Computed values

| Compound | Symmetry | System | expt. | Method | Remark | Result |
|---|---|---|---|---|---|---|
| Ga$_{2}$AlN$_{3}$ | R3, no. 146 | - | - | r2SCAN+D3(BJ) | - | mean electronic relative permittivity 5.061 |
| MgCd$_{2}$Te$_{3}$ | P3m1, no. 156 | under biaxial strain of +2% in the (0001) plane | - | GGA-PBEsol | doubtful | mean electronic relative permittivity 7.927 |
| rock-salt barium monosulfide | Fm$\bar{3}$m, no. 225 | - | electronic permittivity = 4.5 (rock-salt) | GGA-PBE | - | mean electronic relative permittivity 4.757 |
| Mg$_{2}$Sb$_{3}$AsO$_{12}$ | Cmm2, no. 35 | - | - | GGA-PBEsol | doubtful | mean electronic relative permittivity 4.404; long-wavelength refractive index (mean over directions) 2.099 |
| ordered Mg$_{0.25}$Zn$_{0.75}$O | P3m1, no. 156 | uniaxially strained by -2% along [0001] | - | GGA-PBE | doubtful | mean electronic relative permittivity 4.405 |
| In$_{2}$AlN$_{3}$ | P$\bar{3}$m1, no. 164 | external pressure of 2 GPa | - | GGA-PBE | doubtful | mean electronic relative permittivity 8.521; long-wavelength refractive index (mean over directions) 2.919 |
| CaMgAsBr | Pmm2 | on the lattice of CaMgAsI | - | GGA-PBE | doubtful: differences from other cells or methods may come from unequal k-meshes, smearings or other settings | mean electronic relative permittivity 5.044; long-wavelength refractive index (mean over directions) 2.246 |
| Cs2Sn2Cl3Br3 | P-4m2 | - | - | GGA-PBE | doubtful | mean electronic relative permittivity 4.854; long-wavelength refractive index (mean over directions) 2.203 |
| dibarium stannate | I4/mmm, no. 139 | - | - | GGA-PBE | - | mean electronic relative permittivity 4.356; long-wavelength refractive index (mean over directions) 2.087; birefringence (extraordinary less ordinary index) 0.024 |
| aluminium antimonide | - | - | electronic permittivity = 10.24 (300 K) | GGA-PBEsol | - | mean electronic relative permittivity 11.85 |
| CuAu-ordered GaAlAs2 | P-4m2 | - | - | DFT-LDA | doubtful | mean electronic relative permittivity 11.47 |
| In$_{2}$AlP$_{3}$ | Imm2, no. 44 | - | - | GGA-PBEsol | doubtful | mean electronic relative permittivity 10.02 |